First-principles data

rev-vdW-DF2 gives Te (space group Pnnm) a mean density of states in a window of roughly ±0.4 eV centred on EF of 0.321 states/eV per atom.

HSE06 predicts that MnTe3 (space group P21/m) has a computed band gap Eg of 0.00 eV.

GGA-PBEsol gives TiMo4Cu (space group #216) a lowest zone-centre optic mode frequency (negative when imaginary) of 102.5 cm^-1.

HSE06 predicts that wurtzite CdO (space group P63mc) (started as Cmc21) has a computed minimum direct band gap of 1.114 eV and a relative energy vs. the wurtzite polymorph of 0.000 meV/atom. Measurements on CdO (rocksalt, Fm-3m) find a smallest direct gap of 2.3 eV (optical band gap).

r²SCAN predicts that NiCuAl2 (space group #123) (+1% biaxial strain in the (001) plane) has a mean density of states in a window of roughly ±0.2 eV centred on EF of 0.230 states/eV per atom, a mean Fermi speed of 9.359 10⁵ m/s, an energy relative to the unstrained structure of 1.304 meV/atom and an average in-plane normal stress (+ tensile, − compressive) of 1.752 GPa.

PBEsol+DMFT gives V3S2Te4 (space group P3m1) a largest long-lived d-shell local moment in the paramagnetic state of 0.746 μB, a largest unscreened (instantaneous) d-shell local moment of 2.008 μB and a QP mass enhancement of 1.594.

r²SCAN0 gives PtI2Br (space group #15) (+2% biaxial strain in the (001) plane) a computed minimum direct band gap of 1.854 eV.

GGA-PBEsol predicts that Cs2InSbI6 (space group #225) has a computed band gap Eg of 0.00 eV.

r²SCAN predicts that CeCoGeH (space group P4/nmm) (-1.6% biaxial strain in the (110) plane) has an out-of-plane strain ε⊥ for the (110) orientation of 0.923 %.

SevenNet-l3i5 (machine-learned potential) gives Cu4Co8Sn3Si (space group R-3m) a volume of 12.7 Å3/atom.

PET-OMAD-S (machine-learned potential) gives LiNaAl2Se4 (space group #38) a ΔE relative to the I-42m configuration of 7.276 meV/atom.

MACE-MPA-0 (machine-learned potential) predicts that MnFe (space group #164) has a volume of 11.1 Å3/atom.

HSE12 gives MoSn3Se8 (space group #156) (on the lattice of MoSn3S8) a computed band gap Eg of 0.00 eV.

PBEsol+DMFT predicts that Ni4CrSe8 (space group F-43m) (remark: not the ground state) has a computed band gap Eg of 0.00 eV.

GGA-PBEsol predicts that V4Ru3Co (space group #123) has an a of 2.979 Å, a unit-cell edge length c of 11.45 Å, a ρ of 9.248 g/cc and a nearest-neighbor distance averaged over all atoms of 2.534 Å.

r²SCAN+rVV10 predicts that PtSe5SF2 (space group #1) (on the lattice of NiSe5SF2) has an electron effective mass of 0.72 m_0.

GGA-PBEsol gives ZrRu6Si5 (space group #65) an elastic Debye temperature θD of 485.8 K.

HSEsol predicts that Sr4As2ClBr (space group #74) has a computed band gap Eg of 1.22 eV.

GGA-PBEsol predicts that Co3AgAl4 (space group #229) has a volume of 12.4 Å3/atom.

HSE06 gives MoAs2 (space group C2/m) a computed band gap Eg of 0.00 eV. Measurements on it find a band gap of 0 eV (a metal, no gap).

r²SCAN+D3(BJ) predicts that AgAuS2 (space group #12) has a distance from gold to the closest atom in its first coordination shell of 2.374 Å and a d_max from Au to its first coordination shell of 2.374 Å.

BLYP gives GaAlBP3 (space group #44) a hole effective mass (harmonic mean over directions) of 0.298 m_0.

MS1 gives Cu4Hg2SiGeS8 (space group #38) an electron effective mass of 0.12 m_0.

GGA-PBEsol gives Ti3VRu2Si4 (space group #38) a computed band gap Eg of 0.00 eV.